With DFT-r2SCAN, we obtain for CuSnF6 [P-1] a 2p orbital population per F atom (occupied states) of 5.6 and a barycentre of the filled part of the F 2p band referenced to the valence band edge E<sub>v</sub> of -4.12 eV.

With r2SCAN+rVV10, we obtain for SrCuSbTe3 [P21/m] a 3d orbital population per Cu atom (occupied states) of 9.9, a barycentre of the filled part of the Cu 3d band referenced to the valence band edge E<sub>v</sub> of -2.34 eV, a 5s orbital population per Sb atom (occupied states) of 2.0, a barycentre of the filled part of the Sb 5s band referenced to the valence band edge E<sub>v</sub> of -9.10 eV, a 5p orbital population per Sb atom (occupied states) of 2.6 and a 5s orbital population per Te atom (occupied states) of 1.8.

Calculations on Co2PdZn8 [Immm] with DFT-r2SCAN yield a 3d orbital population per Co atom (occupied states) of 8.1, a mean energy of the filled cobalt 3d states measured from the Fermi level of -2.09 eV, a 4d orbital population per Pd atom (occupied states) of 9.6, a mean energy of the filled palladium 4d states measured from the Fermi level of -3.66 eV, a 3d orbital population per Zn atom (occupied states) of 10 and a mean energy of the filled zinc 3d states measured from the Fermi level of -7.65 eV.

With DFT-r2SCAN, we obtain for Ru5RhAl6 [Cmmm] a 4d orbital population per Ru atom (occupied states) of 7.6, a mean energy of the filled ruthenium 4d states measured from the Fermi level of -2.10 eV, a 4d orbital population per Rh atom (occupied states) of 8.5, a mean energy of the filled rhodium 4d states measured from the Fermi level of -2.75 eV, a 3p orbital population per Al atom (occupied states) of 2.0 and a mean energy of the filled aluminum 3p states measured from the Fermi level of -3.74 eV.

Calculations on hexagonal DyHg<sub>3</sub> [#194] with DFT-r2SCAN yield a 5d orbital population per Dy atom (occupied states) of 2.8, a mean energy of the filled dysprosium 5d states measured from the Fermi level of -2.46 eV, a 5d orbital population per Hg atom (occupied states) of 9.9 and a mean energy of the filled mercury 5d states measured from the Fermi level of -7.74 eV.

With DFT-r2SCAN, we obtain for orthorhombic La<sub>3</sub>Cu<sub>4</sub>Si<sub>4</sub> [#71] a 5d orbital population per La atom (occupied states) of 2.4, a mean energy of the filled lanthanum 5d states measured from the Fermi level of -2.54 eV, a 4f orbital population per La atom (occupied states) of 0.2, a mean energy of the filled lanthanum 4f states measured from the Fermi level of -1.75 eV, a 3d orbital population per Cu atom (occupied states) of 9.7 and a mean energy of the filled copper 3d states measured from the Fermi level of -2.95 eV.

With DFT-r2SCAN, we obtain for Li5SiP3 [Cc] a 3p orbital population per Si atom (occupied states) of 2.5, a 3p orbital population per P atom (occupied states) of 4.5 and a barycentre of the filled part of the P 3p band referenced to the valence band edge E<sub>v</sub> of -1.76 eV.

With DFT-r2SCAN, we obtain for cubic ScMgRhPd [#216] a 3d orbital population per Sc atom (occupied states) of 1.8, a mean energy of the filled scandium 3d states measured from the Fermi level of -2.77 eV, a 4d orbital population per Rh atom (occupied states) of 8.7, a mean energy of the filled rhodium 4d states measured from the Fermi level of -2.58 eV, a 4d orbital population per Pd atom (occupied states) of 9.4 and a mean energy of the filled palladium 4d states measured from the Fermi level of -3.84 eV.

With DFT-r2SCAN, we obtain for monoclinic Ba<sub>2</sub>Cm(BO<sub>3</sub>)<sub>2</sub>Cl [#11] a 5p orbital population per Ba atom (occupied states) of 5.9, a barycentre of the filled part of the Ba 5p band referenced to the valence band edge E<sub>v</sub> of -11.72 eV, a per-atom curium 6d orbital population (occupied states) of 1.2, an ε_6d − E<sub>VBM</sub> (Cm, occupied states) of -4.04 eV, a per-atom curium 5f orbital population (occupied states) of 7.1 and an ε_5f − E<sub>VBM</sub> (Cm, occupied states) of -0.85 eV.

Calculations on orthorhombic BaLa<sub>3</sub>In<sub>4</sub> [#51] with DFT-r2SCAN yield a 5p orbital population per Ba atom (occupied states) of 5.9, a mean energy of the filled barium 5p states measured from the Fermi level of -13.86 eV, a 5d orbital population per La atom (occupied states) of 2.2, a mean energy of the filled lanthanum 5d states measured from the Fermi level of -1.68 eV, a 4f orbital population per La atom (occupied states) of 0.1 and a mean energy of the filled lanthanum 4f states measured from the Fermi level of -0.90 eV.

Calculations on monoclinic CaLaFe<sub>2</sub>O<sub>6</sub> [#11] with r2SCAN+U yield a 2p orbital population per O atom (occupied states) of 5.0 and a mean energy of the filled oxygen 2p states measured from the Fermi level of -2.88 eV.

Calculations on Er5Ge3C [P63/mcm] with DFT-r2SCAN yield a 5d orbital population per Er atom (occupied states) of 2.0, a 4s orbital population per Ge atom (occupied states) of 1.4, a mean energy of the filled germanium 4s states measured from the Fermi level of -8.17 eV, a 4p orbital population per Ge atom (occupied states) of 3.2, a mean energy of the filled germanium 4p states measured from the Fermi level of -1.93 eV and a 2p orbital population per C atom (occupied states) of 3.3.

Calculations on K3LuF6 [C2/m] with DFT-r2SCAN yield a 3p orbital population per K atom (occupied states) of 6.0, a barycentre of the filled part of the K 3p band referenced to the valence band edge E<sub>v</sub> of -10.49 eV, a 5d orbital population per Lu atom (occupied states) of 1.0, a barycentre of the filled part of the Lu 5d band referenced to the valence band edge E<sub>v</sub> of -2.44 eV, a 4f orbital population per Lu atom (occupied states) of 14 and a barycentre of the filled part of the Lu 4f band referenced to the valence band edge E<sub>v</sub> of -0.26 eV.

With DFT-r2SCAN, we obtain for hexagonal ZrPdIn [#189] a 5p orbital population per In atom (occupied states) of 2.4 and a mean energy of the filled indium 5p states measured from the Fermi level of -2.85 eV.

Calculations on RbPSe6 [Pca21] with r2SCAN+rVV10 yield a 4p orbital population per Rb atom (occupied states) of 6.0, a barycentre of the filled part of the Rb 4p band referenced to the valence band edge E<sub>v</sub> of -10.22 eV, a 3p orbital population per P atom (occupied states) of 3.0, a 4p orbital population per Se atom (occupied states) of 4.3 and a barycentre of the filled part of the Se 4p band referenced to the valence band edge E<sub>v</sub> of -2.36 eV.

Calculations on monoclinic La<sub>2</sub>B<sub>2</sub>C<sub>3</sub> [#12] with DFT-r2SCAN yield a 5d orbital population per La atom (occupied states) of 1.6, a barycentre of the filled part of the La 5d band referenced to the valence band edge E<sub>v</sub> of -2.94 eV, a 4f orbital population per La atom (occupied states) of 0.2, a barycentre of the filled part of the La 4f band referenced to the valence band edge E<sub>v</sub> of -1.66 eV, a 2p orbital population per B atom (occupied states) of 2.3 and a 2p orbital population per C atom (occupied states) of 3.4.